{"formula": "oxidation of the Si–Si bond in the silicon cluster model SiH(OH)₂-SiH₃ by HO₂⁻ in aqueous solution", "case": "3 further explicit waters, etchant at 1 mol/L, multistep oxidation", "xc": "ωB97M-V/SMD//B3LYP-D4", "remark": "this method missed its lab check", "gas-phase electronic part of the Gibbs energy barrier at 25 °C [kJ/mol]": 31.0, "continuum solvation part of the Gibbs energy barrier at 25 °C [kJ/mol]": -1.4, "zero-point part of the Gibbs energy barrier at 25 °C [kJ/mol]": -3.7, "thermal enthalpy part of the Gibbs energy barrier at 25 °C [kJ/mol]": -0.8, "entropic (-TΔS) part of the Gibbs energy barrier at 25 °C [kJ/mol]": 3.3}
{"formula": "Mg in place of Al at the 180° domain wall on (10-10) in wurtzite AlN", "case": "the zigzag inversion boundary IDB*, charge -1, one defect per 185 Å² of wall, wall moving held flat", "xc": "PBEsol on r2SCAN+rVV10 geometries", "remark": "not checked against measurements", "barrier for the same area of wall without the defect [eV]": 5.594}
{"formula": "Ru at the coincidence interface of Ir(111) with Ti-terminated TiN(111)", "case": "one solute atom per 1.02 nm², matched at 16:13 surface cells, rotated by 13.9°, TiN strained by 0.8% and 0.8%", "xc": "PBEsol", "remark": "not checked against measurements; an idealized interface, with no sites tried inside the TiN", "segregation energy from a substitutional site in bulk Ir (negative if bound) (most stable site) [eV]": 0.03}
{"formula": "a-Al₂O₃/a-InGaZn₄O₇ stack", "case": "Zn atom (bonded to 3 O at 1.98 to 2.12 Å and 1 C at 2.00 Å; bonded to the added C; 3.6 Å into the amorphous InGaZn4O7 from the interface) at C on O's site with added H (charge -1; 1.6 Å into the amorphous InGaZn4O7 from the interface) in a stack", "xc": "HSE06", "remark": "one small model of the interface; a lower structure may be missing", "intrinsic-atomic-orbital (IAO) charge of Zn (ground state) [e]": 1.41}
{"formula": "gas-phase reaction Al(CH3CH(CH3)O)Cl2 → AlHCl2 + CH3C(CH3)O", "xc": "ωB97M-V//PBE0-D3(BJ)", "remark": "this method missed its lab check on main-group barriers; the saddle lies below the separated products", "activation enthalpy at 298 K (one step) [kJ/mol]": 117.5}
{"formula": "wurtzite AlN", "sg": "P63mc", "case": "Pt on Al's site, neutral, 3 unpaired electrons, 1e20 defects/cm³, 300 K, relaxation-time approximation", "xc": "r2SCAN + T-matrix and Boltzmann transport", "remark": "this method missed its lab check; leaves out scattering by the defect's spin or reorientation", "phonon frequency (below which 50% of the heat is carried) [THz]": 6.7, "phonon mean free path (below which 50% of the heat is carried) [nm]": 70}
{"formula": "antipolar orthorhombic (Pbca) ZrO2 with Gd on 18.8% of the cation sites and compensating vacancies on 4.69% of the O sites", "case": "stress-free, one quasi-random Zr26Gd6O61 cell", "xc": "HSE06 on r2SCAN+rVV10 geometries", "remark": "not checked against measurements; the polar phase is strongly distorted; a more distorted form of the stress-free polar phase is lower; the antipolar phase is strongly distorted; a more distorted form of the stress-free antipolar phase is lower; 4f levels left out", "highest filled level relative to the polar Pca21 phase's (aligned at the anions) [eV]": -0.01, "lowest empty level relative to the polar Pca21 phase's (aligned at the anions) [eV]": -0.08}
{"formula": "indium gallium oxide (amorphous, 3 In per 1 Ga)", "case": "O atom (bonded to 2 In and 1 Ga; 2.66 Å from the defect) at an O vacancy holding two H (charge +2; as one H on metal and a hydroxyl; the missing O was bonded to 2 In and 2 Ga; nearest metals Ga at 2.0 Å, In at 2.2 Å, Ga at 2.2 Å, In at 2.7 Å and Ga at 3.4 Å)", "xc": "HSE06 on r2SCAN geometries", "remark": "such values missed their lab check; a learned potential made the glass", "quadrupole coupling C_Q of ¹⁷O [MHz]": 4.09}
{"formula": "beta-Ga2O3", "sg": "C2/m", "case": "interstitial Mn, with the pure elements as reservoirs", "xc": "r2SCAN with HSE06 band edges", "remark": "a lower state may be missing; not checked against measurements", "formation energy with Fermi level in mid gap [eV]": -0.05, "most stable charge with Fermi level in mid gap [e]": 2}
{"formula": "H-terminated diamond(111) (one H per surface C atom)", "case": "gain peak (mostly the antisymmetric deformation of CH3 bonded to Si) in the infrared difference spectrum (after less before, reacting groups only, field normal to the surface, 20 cm-1 line width) of the step C-H* + SiMe3(NMe2) → C-SiMe3* + HNMe2, 0.9 nm² cell", "xc": "r2SCAN+rVV10", "remark": "not checked against measurements; the product may have lower forms", "infrared intensity gained (per cell, as that of one line of the same height) [km/mol]": 4.9}
{"formula": "Me-amd adsorbed on Si-terminated MnP-type RhSi(011) (axes b < a < c)", "case": "Me-amd: N,N'-dimethylacetamidinate", "xc": "r2SCAN+rVV10//rev-vdW-DF2", "remark": "the same calculation in rev-vdW-DF2 missed its lab check", "formation energy (against CH4(g), NH3(g) and H2(g)) [eV]": 3.03}
{"formula": "antipolar Pbca phase of ZrO₂ with Gd substituted on 6.25% of the cation sites and 1.56% of the O sites vacant for charge compensation", "case": "clamped to the polar phase's (001) plane at -2% biaxial strain, in its own lowest orientation, one quasi-random Zr30Gd2O63 cell", "xc": "PBEsol", "remark": "not checked against measurements", "energy relative to the polar Pca21 film [meV per formula unit]": -35.2}
{"formula": "pristine α-Al₂O₃(0001)", "case": "etch step PF3(g) → F (on 1 Al) + PF2 (on 1 Al and 1 O) (PF3 breaking its P-F bond), 1.37 nm² cell", "xc": "HSE06-D3(BJ)//r2SCAN+rVV10", "remark": "not checked against measurements", "adsorption energy before reaction (negative if bound) [eV]": -0.78, "reaction energy (from the separated reactants to the product) [eV]": -1.91}
{"formula": "cubic IrAl intermetallic", "sg": "Pm3̄m", "case": "O diffusing interstitially", "xc": "RPBE + harmonic transition-state theory on rescaled r2SCAN geometries and vibrations", "remark": "not checked against measurements; the real crystal is probably full of vacancies, unlike this ideal one; most of the impurity would be trapped at vacancies, so a measured diffusivity would be lower", "log10 of the diffusivity in m²/s (100 °C)": -9.6, "log10 of the diffusivity in m²/s (400 °C)": -8.4, "log10 of the diffusivity in m²/s (800 °C)": -7.9, "activation energy of diffusion (Arrhenius slope at 400 °C) [eV]": 0.19, "log10 of the diffusion prefactor D0 in m²/s (400 °C)": -7.0}
{"formula": "aqueous conversion of [Cu(C5H8NO2)(H2O)] (distorted T-shaped, singlet, ligand bound by 1 amine N and 1 carboxyl O) to [Cu(C5H8NO2)(H2O)3] (seesaw, singlet, ligand bound by 1 amine N)", "case": "balanced by liquid water; ligand, in any protonation state: L-prolinate", "xc": "PBE0-D3(BJ)/SMD//B3LYP-D4 with no outer waters", "remark": "not checked against measurements", "standard Gibbs energy change at 25 °C [kJ/mol]": 30.7}
{"formula": "reaction Ta(CH₂)* → Ta* + CH₂* on Si-terminated TaSi₂(101̄2)", "xc": "harmonic transition-state theory on optB88-vdW//rev-vdW-DF2", "remark": "the same calculation in rev-vdW-DF2 missed its lab check on barriers; the surface itself rearranges; the barrier may be too low, as DFT didn't follow the whole path", "log10 of the backward rate constant in s⁻¹ (300 °C, per site at unit coverages)": 6.9}
{"formula": "cubic copper", "sg": "Fm3̄m", "case": "H-P pair (interstitial H and P on Cu's site), 108-site supercell", "xc": "r²SCAN", "remark": "not checked against measurements", "binding energy (of the most stable configuration found, positive if they attract) [eV]": -0.013}
{"formula": "amorphous Si₂N₂O (1.7 NH₂/nm², 3.4 OH/nm², 3.4 NH/nm²)", "case": "reaction N-H* + GeCl4 → N-GeCl3* + HCl, 1.18 nm² cell, gas at 10 Pa", "xc": "transition-state theory on ωB97M-V//r2SCAN+rVV10", "remark": "r2SCAN+rVV10 missed its lab check on sticking probabilities; includes a surface proton's move; its edge-sharing tetrahedra may be unusually reactive; one patch of a glass that a learned potential made; the slab has a lower form", "log10 of the net rate per site in s⁻¹, ignoring competing reactions (150 °C)": -2.3, "log10 of the net rate per site in s⁻¹, ignoring competing reactions (250 °C)": -2.1, "log10 of the net rate per site in s⁻¹, ignoring competing reactions (350 °C)": -1.9, "log10 of the net rate per site in s⁻¹, ignoring competing reactions (450 °C)": -1.7}
{"formula": "gas-phase reaction e + CH₃CF₃ → CF₃CH₂ + H⁺ + 2e", "case": "parent molecule: 1,1,1-trifluoroethane", "xc": "ωB97M-V//ωB97X-D3(BJ)", "thermochemical threshold energy at 0 K [eV]": 17.95}
{"formula": "gas-phase reaction Si(OCH3)3(CH2CH2CH3) + cyclo[OSiH2OSiH2] → Si(OCH3)2(CH2CH2CH3)(OSiH2OSiH2OCH3)", "case": "second reactant: a molecular model of a siloxane ring of two Si; surface modeled: silica", "xc": "ωB97X-D3(BJ)", "Si-O distance (reacting bond in the first reactant) [Å]": 1.64, "Si-O Mayer bond order (reacting bond in the first reactant)": 1.21, "Hirshfeld charge on the Si in the first reactant [e]": 0.51, "Si-O distance (reacting bond in the second reactant) [Å]": 1.68, "Si-O Mayer bond order (reacting bond in the second reactant)": 1.06, "Hirshfeld charge on the Si at the reaction site in the second reactant [e]": 0.5}
{"formula": "rhombohedral indium gallium zinc oxide", "sg": "R3m", "case": "Y substitutional on Zn, in the growth that favours it most, with chemical potentials relative to the elements of -5.2 eV for Y and -0.21 eV for Zn", "xc": "r2SCAN with HSE06 band edges", "remark": "not checked against measurements", "formation energy with Fermi level at valence band top (charge +1) [eV]": -2.02, "formation energy with Fermi level in mid gap [eV]": -0.50}
{"formula": "tetragonal HfO₂:Sc,P (P42/nmc, 9.38% Sc and 9.38% P relative to all cations)", "case": "stress-free, one quasi-random Hf26Sc3P3O64 cell", "xc": "HSE06", "remark": "not checked against measurements; the tetragonal cell is distorted, and is tetragonal only on average; the cell is held, and may deform if free", "mean optical permittivity": 4.23}
{"formula": "a-In–Ga–Zn–O with cation ratio In:Ga:Zn = 10:1:1", "case": "O atom (bonded to 4 In at 2.11 to 2.26 Å), defect-free, quenched sample 4", "xc": "LAK on r2SCAN geometries", "remark": "such values missed their lab check; a learned potential made the glass", "quadrupole coupling C_Q of ¹⁷O [MHz]": 0.90}
{"formula": "gaseous GeMe3(SiCl3)", "case": "name: trimethyl(trichlorosilyl)germane", "xc": "binary-encounter-Bethe (BEB) theory on Hartree-Fock orbitals with an ωB97M-V threshold", "remark": "not checked against measurements", "total electron-impact ionization cross section at 10 eV [Å²]": 0.0653, "total electron-impact ionization cross section at 12 eV [Å²]": 0.490, "total electron-impact ionization cross section at 15 eV [Å²]": 2.50, "total electron-impact ionization cross section at 20 eV [Å²]": 8.15, "total electron-impact ionization cross section at 30 eV [Å²]": 16.0, "total electron-impact ionization cross section at 50 eV [Å²]": 22.3}
{"formula": "cubic Cu₃Pt intermetallic", "sg": "Pm3̄m", "case": "superlattice intrinsic stacking fault on (111), with a shift of 1/3[-1-12]", "xc": "LDA on r2SCAN geometries", "remark": "the same calculation in r2SCAN missed its lab check", "fault energy [mJ/m²]": 34.0}
{"formula": "hydrogenated amorphous silicon carbonitride (a-SiCN:H, 21 at.% H, Si₄₆N₃₂C₂₆H₂₈ cell)", "case": "one NH3 molecule, at one cell's bottleneck, in a ring of 7 Si, 5 C and 2 N atoms, centred 1.05 Å from the nearest atom of the undisturbed glass, closest contact H to H 1.61 Å", "xc": "r2SCAN on r2SCAN+rVV10 geometries", "remark": "not checked against measurements; the glass is a bond-switching model; for the intact gas, which may also react with the glass; one of the path's saddles is unconfirmed, so the barrier may be too low; a lower path may be missing", "barrier to permeation (highest point of the easiest path through the glass, relative to the free gas) [eV]": 2.82, "barrier to diffusion (highest point of the easiest path through the glass, relative to the lowest site) [eV]": 3.24}
{"formula": "gaseous MoCl4(OMe)⁻", "case": "triplet, anion of: tetrachloro(methoxo)molybdenum", "xc": "ωB97X-D3(BJ)", "shortest Mo-Cl distance (center to ligand) [Å]": 2.294, "longest Mo-Cl distance (center to ligand) [Å]": 2.412, "Mo-O distance [Å]": 1.849, "smallest Cl-Mo-Cl angle [degrees]": 89, "largest Cl-Mo-Cl angle [degrees]": 179, "smallest Cl-Mo-O angle [degrees]": 90}
{"formula": "GaAs", "sg": "F-43m", "case": "Sn on As's site at the antiphase boundary on (110), after sliding sideways from the ideal structure, charge -1, relative to its site in the bulk", "xc": "PBEsol on rescaled r2SCAN geometries (VASP)", "remark": "not checked against measurements; the reference site may not be converged", "site energy (1.1 Å from the fault's middle, beside 1 As and 3 Ga) [eV]": -0.458, "site energy (3.0 Å from the fault's middle, beside 4 Ga) [eV]": 0.075}
{"formula": "vacant O site in amorphous In–Zn oxide (In:Zn = 1:5)", "case": "150-atom sample no. 1", "xc": "HISS", "remark": "a learned potential made the glass; not checked against measurements; the highest saddle's energy is only estimated; corrected for the glass's own relaxation", "long-range migration barrier from the deepest site (charge +2) [eV]": 1.38}
{"formula": "polar o-phase of HfO₂ (Pca2₁)", "case": "(011) film at +2% biaxial strain, single domain, axis 1 the long one and 3 along the polarization as counted from fluorite", "xc": "LDA", "remark": "not checked against measurements", "elastic constant C11 [GPa]": 351, "elastic constant C22 [GPa]": 387, "elastic constant C33 [GPa]": 383, "elastic constant C23 [GPa]": 122, "elastic constant C13 [GPa]": 100, "elastic constant C12 [GPa]": 132}
{"formula": "gas-phase dissociative ionization e⁻ + MgH(iPr) → MgH⁺ + iPr + 2 e⁻", "xc": "CCSD(T)//ωB97X-D3(BJ)", "remark": "not checked against measurements", "thermochemical threshold energy at 0 K [eV]": 9.15}
{"formula": "ZrO₂ (polar orthorhombic Pca2₁) doped with Mg on 3.12% of the cation sublattice and charge-balanced by vacancies on 1.56% of O sites", "case": "(111) film at +1% biaxial strain, one quasi-random Zr31MgO63 cell", "xc": "r2SCAN+rVV10", "volume per cation site [Å³]": 34.30, "mean polar displacement of the anions from their fluorite sites [Å]": 0.262, "mean in-plane stress (positive if tensile) [GPa]": 3.5}